At the r²SCAN with the coupling to phonons level, Ti<sub>3</sub>SiO (Cmcm) shows a Sommerfeld constant from r2SCAN with any spin-orbit coupling correction included of 5.29 mJ/(mol K²).

Experimentally, W2C (cubic) has a superconducting temperature of 5.2 K. According to Eliashberg theory (on r²SCAN's linear response, with PBEsol's spin-orbit correction), W<sub>2</sub>C (Pbcn) has a Sommerfeld constant from r2SCAN with any spin-orbit coupling correction included of 6.30 mJ/(mol K²), an anisotropic Eliashberg T<sub>c</sub> (r2SCAN, with any spin-orbit correction) of 8.1 K, a total EPC strength of 0.82, a superconducting transition temperature from isotropic Eliashberg theory of 7.9 K, a spread of the SC gap Δ(k) over the FS (r2SCAN, incl. any SOC correction) of 22 % and a London magnetic penetration depth of the defect-free crystal (r2SCAN plus any SOC correction) of 61 nm.

At the r²SCAN with the coupling to phonons level, LaRu<sub>2</sub>Al<sub>2</sub>B (P4/mmm) shows a Sommerfeld constant from r2SCAN with any spin-orbit coupling correction included of 5.61 mJ/(mol K²).

According to r²SCAN with the coupling to phonons, Sc2In2N (R-3m) has a Sommerfeld constant from r2SCAN with any spin-orbit coupling correction included of 9.84 mJ/(mol K²).